Simulation summary

Crystal; Case; Theory; ⟨Os–C⟩ [Å]; Shortest intermolecular H···H distance [Å]; Closest intermolecular C···H contact [Å]; Shortest intermolecular C···C distance [Å]; Closest intermolecular Os···C contact [Å]
solid Os(C6H8)(C6H6) (C6H8 has SMILES C1=CCCC=C1); molecular crystal, space group P212121, 4 formula units per primitive cell, hypothetical packing copied from the Ru analogue; rev-vdW-DF2; 2.212; 2.09; 2.73; 3.53; 4.25